{"compound": "Cr3N2", "space_group": "R-3c, #167", "system": "(01-12) slab", "method": "r2SCAN", "surface energy γ [J/m2]": 1.7}
{"compound": "spinel CdGa2O4", "space_group": "Fd-3m", "system": "(331) surface", "method": "r2SCAN", "remark": "may be polar", "surface energy γ [J/m2]": 1.4}
{"compound": "YAlO3", "space_group": "Pnma", "system": "(120) surface", "method": "r²SCAN+rVV10", "surface energy γ [J/m2]": 2.1}
{"compound": "ScPtP", "space_group": "Pnma, #62", "system": "(210) slab", "method": "r2SCAN", "surface energy γ [J/m2]": 1.0}
{"compound": "Ti3Zn3C", "space_group": "Fd-3m, #227", "system": "(110) slab", "method": "r2SCAN", "surface energy γ [J/m2]": 2.2}
{"compound": "gamma-lead orthovanadate", "system": "(11-20) slab", "method": "r2SCAN", "surface energy γ [J/m2]": 0.4}
{"compound": "Cu8In7RhSe8S8", "space_group": "C2, #5", "system": "(041) slab", "method": "r2SCAN", "surface energy γ [J/m2]": 0.5}
{"compound": "Ag8CoSn3Te4S8", "space_group": "Fmm2", "system": "(011) surface", "method": "r²SCAN+rVV10", "surface energy γ [J/m2]": 0.4}